With r²SCAN+rVV10, we obtain for a (010)-oriented surface of PbNd₂Si₂Se₈ (#15) a γ_surf of 0.39 J/m^2.
With r²SCAN, we obtain for a (101)-oriented surface of Aurivillius-phase barium bismuth niobate (remark: perhaps lowered by a distortion) a γ_surf of 0.88 J/m^2.